compound  space group  functional  result  observed
Mg2CuScS4  Pmm2, orthorhombic  HSE  density ρ 2.674 g/cm³; mean nearest-neighbour distance 2.385 angstrom  -
Lu4SnTe4  C2/m, monoclinic  r²SCAN  density ρ 7.839 g/cm³; mean nearest-neighbour distance 3.016 angstrom; unit cell dimension a 14.35 angstrom; unit-cell edge length b 4.295 angstrom; cell length c 10.56 angstrom; angle between the a and c axes of the conventional cell 120.1 degrees  -
Cd3PCl3  Pm  r²SCAN  density ρ 3.736 g/cm³; mean nearest-neighbour distance 2.513 angstrom; unit cell dimension a 6.954 angstrom; unit-cell edge length b 4.383 angstrom; cell length c 6.990 angstrom; angle between the a and c axes of the conventional cell 98.05 degrees  Cd3PCl3 (trigonal, P-3): density 4.4 g/cm³ (powder, measured density)
Tl2AsBi  I-42d, tetragonal  r²SCAN  density ρ 8.071 g/cm³; mean nearest-neighbour distance 2.795 angstrom; unit cell dimension a 6.607 angstrom; cell length c 13.06 angstrom; ⟨d⟩ from the Tl site to its 4 NNs 2.855 angstrom  -
MgLa2Te4  R-3m  r2SCAN+D3(BJ)  density ρ 5.427 g/cm³; mean nearest-neighbour distance 3.069 angstrom; unit cell dimension a 4.514 angstrom; cell length c 42.27 angstrom; ⟨d⟩ from the La site to its 6 NNs 3.231 angstrom  -
Li2MgSnTe4  I-4, tetragonal  GGA-PBEsol  density ρ 4.299 g/cm³; mean nearest-neighbour distance 2.731 angstrom; unit cell dimension a 6.442 angstrom; cell length c 12.42 angstrom; ⟨d⟩ from the Sn site to its 4 NNs 2.766 angstrom  -
PdB  Cmcm, orthorhombic  r²SCAN  density ρ 9.327 g/cm³; mean nearest-neighbour distance 2.009 angstrom; unit cell dimension a 3.479 angstrom; unit-cell edge length b 7.666 angstrom; cell length c 3.131 angstrom; ⟨d⟩ from the Pd site to its 7 NNs 2.406 angstrom  -
Hf3SeTe5  P3m1, trigonal  rev-vdW-DF2  density ρ 7.959 g/cm³; mean nearest-neighbour distance 2.837 angstrom; unit cell dimension a 3.894 angstrom; cell length c 19.89 angstrom; ⟨d⟩ from the Hf site to its 6 NNs 2.849 angstrom  -
Zr8Ir5RhMn2  Cm, monoclinic  GGA-PBEsol  density ρ 11.18 g/cm³; mean nearest-neighbour distance 2.681 angstrom; unit cell dimension a 10.81 angstrom; unit-cell edge length b 8.818 angstrom; cell length c 8.015 angstrom; angle between the a and c axes of the conventional cell 132.2 degrees  -
Pb3Se2Te  P2/m, monoclinic  r²SCAN  density ρ 8.023 g/cm³; mean nearest-neighbour distance 3.123 angstrom; unit cell dimension a 7.718 angstrom; unit-cell edge length b 4.457 angstrom; cell length c 10.92 angstrom; angle between the a and c axes of the conventional cell 90.03 degrees  -
Ca3Al2S5Se  R3  HSE  density ρ 2.439 g/cm³; mean nearest-neighbour distance 2.413 angstrom; unit cell dimension a 7.108 angstrom; cell length c 19.30 angstrom; ⟨d⟩ from the Ca site to its 4 NNs 2.729 angstrom  -
Nb5Ag2  I4/mmm, tetragonal  r²SCAN  density ρ 9.039 g/cm³; mean nearest-neighbour distance 2.811 angstrom; unit cell dimension a 3.362 angstrom; cell length c 22.11 angstrom; ⟨d⟩ from the Ag site to its 14 NNs 3.041 angstrom  -